- AlBN2 (P-4m2), -3.6% biaxial strain in the (001) plane, other dimensions held: DFT (LDA) m$_e$* 0.49 m_0
- rhombohedral Nb$_6$TaC$_7$ (R$\bar{3}$m, #166), +3% uniaxial strain along [11-20]: PET-MAD-S 1.6 (machine-learned potential) strain energy 7.434 meV atom⁻¹, uniaxial stress (+ tensile, − compressive) 7.664 GPa
- Mg₄SSeTe₂ (P3m1, no. 156): MACE-MPA-0 (machine-learned potential) cell volume per atom 29.7 A^3/atom
- ZrHf$_2$S$_2$Se$_4$, freestanding sheet, +2.25% uniaxial strain in its plane, at right angles to a shortest lattice vector: DFT (PBEsol) ionisation energy 5.66 eV
- rhombohedral Au$_4$Co$_2$Fe (R$\bar{3}$m, #166): DFT (PBEsol) cell volume per atom 14.7 A^3/atom
- monoclinic Al$_8$As$_7$Sb (Pm, #6): DFT (LDA) calculated bandgap energy 1.12 eV
- monoclinic NiNaSe$_2$ (C2/c, #15), +2% biaxial strain in the (001) plane, other dimensions held: DFT (PBEsol) N(E) within ~0.2 eV of E$_F$ 0.708 states/eV per atom, strain energy 3.725 meV atom⁻¹, ⟨σ$_∥$⟩ (tension positive) 1.524 GPa
- tetragonal BaFCl (P4/nmm, #129), -1% biaxial strain in the (100) plane: PET-OMat-S (machine-learned potential) strain energy 1.147 meV atom⁻¹, ⟨σ$_∥$⟩ (tension positive) -0.762 GPa
- Cs2LiSbI6 (Fm-3m), at 6 GPa: DFT (PBEsol) unit cell dimension a 10.99 angstrom, mass per unit volume 5.784 g/cm^3, average nearest-neighbor distance ⟨d$_{NN}$⟩ 2.912 angstrom, minimum first-shell distance around Cs 3.887 angstrom, longest Cs bond length in the first coordination shell 3.887 angstrom, relative volume variation -19.02 %
- fcc copper, at 12 GPa: DFT (LDA) N(E) within ~0.2 eV of E$_F$ 0.277 states/eV per atom, mean Fermi velocity ⟨v$_F$⟩ 11.36 10⁵ m/s, direction-averaged ω$_p$ 9.549 eV, directionally averaged resistivity–mean free path product 6.164 10⁻¹⁶ Ω m² [expt.: Cu (Fm-3m) at ambient pressure: plasma energy = 9.3 eV (bulk, Drude parameter)]
- In₂GaAlP₄ (indium gallium aluminum phosphide) (P3m1), keeping the In₂GaAlAs₄ lattice: PET-OMat-S (machine-learned potential) single-crystal elastic constant C44 30.40 GPa
- Cu4GeSiO8 (I-4): DFT (PBE) E$_{form}$ -1.10 eV/atom